According to PET-OMAD-S (machine-learned potential), the neutral carbon interstitial in trigonal La9In3N2 (P-3m1, No. 164) (28-atom cell, chemical potentials of the pure elements) has an E_form of 0.01 eV. According to GFN1-xTB (tight binding), monoclinic Al6SbPAs4 (Cm, No. 8) has a bulk elastic modulus of 69 GPa. At the SevenNet-l3i5 (machine-learned potential) level, an indium-for-tin substitution in rhombohedral SnSi3CGe3 (R3m, No. 160) (sublattice concentration 1/4) shows an energy of substitution of -0.24 eV. According to BEEF-vdW, CsRu2P2 (I4/mmm) has an atomic volume of 23.5 A^3/atom. According to r2SCAN+D4, S substituting for Se in MgCdZn2Se4 (I-42m) (1 in 16) has an energy of substitution of -0.33 eV. At the vdW-DF3-opt1 level, the (001) face of orthorhombic TiNb2 (Cmcm, No. 63) (film thickness 11.9 Å) shows an electronic density of states near the Fermi level (within about 0.2 eV) of 1.421 states/eV per atom. At the PBEsol level, the (100) face of tetragonal BaLaBi (I4/mmm, No. 139) (film thickness 4.9 Å) shows a surface energy per unit area of 0.65 J/m2. At the PBEsol level, the (100) surface of Ti3Co (Imm2) (4.3 Å film) shows a WF of 3.67 eV. According to PBEsol, an aluminum-for-vanadium substitution in AlB2-type VB2 (sublattice concentration 1/8) has an electronic density of states near the Fermi level (within about 0.4 eV) of 0.381 states/eV per atom. According to r2SCAN, the (010) face of orthorhombic FePd3Cu (Cmcm, No. 63) (film thickness 8.9 Å) has a mean nearest-neighbour distance of 2.582 angstrom, a slab thickness d between the centres of the outermost atoms of 6.837 angstrom and a shortest nearest-neighbor distance of 2.564 angstrom. According to r2SCAN, a neutral Ti vacancy (4-fold site) in Ti3Ge2 (P4/mbm) (30-atom cell, Ge-rich) has an E_form of 1.73 eV. At the HSE06 level, the (110) surface of ZrPd5Zn4 (P4/mmm) (8.5 Å film) (remark: doubtful: it includes the strain energy of another functional's geometry) shows a surface energy per unit area of 1.35 J/m2. According to LDA, BaTiH4 (R-3m) has an electronic density of states near the Fermi level (within about 0.2 eV) of 0.523 states/eV per atom. According to DD-RSH-CAM, a tin-for-silicon substitution in orthorhombic CdSiPAs (I2_12_12_1, No. 24) (sublattice concentration 1/10) has a calculated width of the largest electronic gap close to EF of 1.776 eV and a calculated energy gap between occupied and unoccupied states of 1.776 eV. According to PBEsol, the (010) face of monoclinic Cu2ZnSiSSe3 (Cm, No. 8) (film thickness 11.5 Å) has a surface energy per unit area of 0.56 J/m2. According to PBEsol, a neutral cadmium vacancy (site 2 of 3) in rhombohedral Cd3HgZn3S7 (R3m, No. 160) (calculated in a cell of 42 atoms) (remark: doubtful: the moment doesn't fit the electron count, so bands are partly filled on this k-mesh) has a total magnetization of the cell of 0.962 Bohr magnetons and a highest spin moment of any atom of 0.133 Bohr magnetons. According to HSE06, double perovskite Ba2HoNbO6 has a calculated bandgap of 4.53 eV. At the PBEsol level, the (100) face of orthorhombic Rb2NiAs2 (Cmcm, No. 63) (film thickness 13.5 Å) shows a WF of 2.35 eV. Measurements on TiSi2 (Fddd) find a work function of 3.95 eV. According to HSE06, the (0001) face of C40 TiSi2 (P6_222, No. 180) (film thickness 10.9 Å) has a WF of 3.71 eV. According to BEEF-vdW, the (10-10) face of hexagonal ZrAuIn (P-62m, No. 189) (film thickness 18.7 Å) has a WF of 4.13 eV. At the PBEsol level, the (110) face of monoclinic AgTeSe4 (P2/c, No. 13) (film thickness 4.0 Å) shows an electronic density of states near the Fermi level (within about 0.2 eV) of 0.274 states/eV per atom. At the HSEsol level, the (100) surface of Ba2MgBi2 (Cmc21) (7.5 Å film) (remark: doubtful: it includes the strain energy of another functional's geometry) shows a surface energy per unit area of 0.70 J/m2. At the PBEsol level, tetragonal SrRuRhP2 (I-4m2, No. 119) shows an atomic volume of 17.9 A^3/atom. At the r2SCAN level, Ni2AgSi (P4/mmm) shows a cell length a of 2.730 angstrom, a c of 6.589 angstrom, a ρ of 8.568 g/cm3, a mean nearest-neighbour distance of 2.434 angstrom and a shortest nearest-neighbor distance of 2.336 angstrom.